GGA-PBEsol run on Fe3CoNi8 (Pmmm, No. 47), -3.6% biaxial (001) strain at constant perpendicular cell length finished: magnetic moment = 1.23 μB/atom
rigid-ion Morse (force field) run on ordered Sn0.5Si0.5O2 (Cmmm, No. 65), sheared by +2.25% between the [100] and [010] axes finished: lowest optical phonon at the zone centre (negative if imaginary) = -217.2 cm⁻¹
GGA-PBEsol run on SnSeN2S (I-4m2, No. 119), +2% [110] uniaxial strain finished: energy relative to the unstrained cell = 2.043 meV/atom, uniaxial stress, positive in tension = 2.333 GPa
PET-OMAD-S (machine-learned potential) run on CsNaGe2Br6 (Pm) (remark: without LO-TO splitting) finished: highest zone-center phonon = 213 cm-1
PET-OMat-S (machine-learned potential) run on CuPt-ordered InGaAs2 (R3m) (remark: without LO-TO splitting) finished: highest zone-center phonon = 232 cm-1
GGA-PBE run on SnZnO2 (P4/mmm, No. 123) finished: volume = 13.8 Å³/atom
HSE06@PBE run on PbCdS2 (Cm), -0.75% uniaxial strain along [001] finished: theoretical band gap = 1.59 eV
GGA-PBEsol run on HfNbSi2 (Immm, No. 71) finished: formation energy = -0.49 eV/atom
PBE+D3(BJ) run on ordered In0.25Ga0.75Te (P3m1, No. 156), (0001) in-plane biaxial strain of +2% finished: volume = 31.7 Å³/atom
GGA-PBE run on BiAlPAs (Pmm2, No. 25) finished: mean Fermi velocity = 5.515 10⁵ m/s
PBE+D3(BJ) run on TiS2 (P-3m1), +3% biaxial strain in the (0001) plane finished: lowest optical phonon at the zone centre (negative if imaginary) = 137.2 cm⁻¹
MACE-MPA-0 (machine-learned potential) run on VTiSi2 (Pmmm, No. 47) (remark: without LO-TO splitting) finished: highest zone-center phonon = 370 cm-1
MACE-MPA-0+D3(BJ) (machine-learned potential) run on 3R-CuInO2 finished: elastic constant C44 = 12.78 GPa
SevenNet-l3i5 (machine-learned potential) run on In2NAs (R3m, No. 160), (11-20) in-plane biaxial strain of -0.5% finished: volume = 21.7 Å³/atom
GGA-PBEsol run on Ti4GeCSn2 (Pm) finished: volume = 18.2 Å³/atom
GGA-PBEsol run on SnSSe, ultrathin sheet (remark: without LO-TO splitting) finished: highest zone-center phonon = 340 cm-1